Computed values

Bi3InTe6 (C2/m)
functional: r2SCAN+rVV10
volume: 34 Å³ per atom

FeRuSi (Pnma)
functional: PBEsol with the coupling to phonons
Sommerfeld coefficient γ: 6.62 mJ/(mol K²)

BaIn2Ge6As2 (P6_3/mmc), (0001) face
functional: r²SCAN
surface energy: 0.8 J/m²

Fe3O(HPO4)2(OH)3 (Cm)
functional: r2SCAN+U+rVV10
remark: the magnetic order is undecided
net moment: 0.2 μB per atom

CuIn3Te5 (C2)
functional: r2SCAN+rVV10
energy of formation: -0.4 eV per atom

KSrBe2(BO3)2F (P63/m), (0001) surface
functional: r²SCAN
surface energy: 0.4 J/m²

CrRuTe3 (C2/m)
functional: r2SCAN+rVV10
remark: the magnetic order is undecided
net moment: 0.6 μB per atom

YGe3N5 (P212121)
functional: r²SCAN
volume: 13 Å³ per atom

MoMn3As3 (C2/m)
functional: r2SCAN+rVV10
volume: 16 Å³ per atom

BeB2C2 (Pmc2_1)
functional: r²SCAN
shear modulus: 141 GPa
Young's modulus: 338 GPa

ZrF4 (Cmme)
functional: HSE06
calculated least direct gap: 6.62 eV

Ta4O5 (I4_1/amd)
functional: r²SCAN
net moment: 0.0 μB per atom

Mg2Sc2Se5 (C222)
functional: r2SCAN+rVV10
density: 4.41 g/cm³
energy above competing phases: 5 meV/atom
cohesive energy: 4.59 eV/atom

β-V2O5
functional: r2SCAN+U+rVV10
energy of formation: -2.3 eV per atom
expt.: V2O5 (Pmmn): formation enthalpy = -373 kcal/mol (298 K)

Ag3RuS8 (R-3)
functional: optB86b-vdW
volume: 18 Å³ per atom

Tb2Er2Fe2NiCuC4 (P-4m2)
functional: r²SCAN
density: 8.43 g/cm³
energy above competing phases: 31 meV/atom
states at Fermi level: 0.26 per eV per atom

Fe3CoB3 (Pnma)
functional: r²SCAN
volume: 9 Å³ per atom

NiAsO3 (R-3)
functional: r2SCAN+U
energy of formation: -1.1 eV per atom

CuGaGeP3 (I-42d)
functional: r2SCAN+rVV10
energy of formation: -0.2 eV per atom

GaO (Pbca)
functional: the learned potential PET-MAD, at its own relaxed structure and not DFT's
volume in a learned potential, at its own relaxed structure: 14.33 Å³ per atom
formation energy in a learned potential, at its own relaxed structures: -1.745 eV per atom
energy above rivals in a learned potential, at its own relaxed structures: -2 meV per atom

Ca2La4Ni3N6 (I4mm)
functional: r²SCAN
Young's modulus: 133 GPa

Ta3N2 (Pmn2_1)
functional: r²SCAN
net moment: 0.0 μB per atom

half-Heusler ZrNiGe (F-43m)
functional: r²SCAN
shear modulus: 88 GPa
Young's modulus: 221 GPa

LiV2C21S4 (P1)
functional: r²SCAN
volume: 11 Å³ per atom